Computed values

rev-vdW-DF2//r²SCAN+rVV10 run on amorphous SiO₂ surface with 1.4 free OH/nm², etch step (*O)3SiF + HCl(g) → (*O)2SiClF + *OH (HCl breaking the Si-O back bond), Si center, neighbors before reaction F (1.58 Å), O (1.63 Å), O (1.63 Å) and O (1.65 Å), scission of the 1.65 Å bond, 1.45 nm² cell (remark: not checked against measurements; one patch of a glass that a learned potential made; one site of one small amorphous model; other bonds change too; the surface is metastable, as it has a lower form) finished: product energy relative to the separated reactants = -1.11 eV
optB88-vdW//rev-vdW-DF2 run on CH₃N* dissociation to CH₂N* and H* on Mo/Si-terminated t-MoSi₂(110) (remark: not checked against measurements) finished: ΔEr (each adsorbed species calculated separately) = 0.37 eV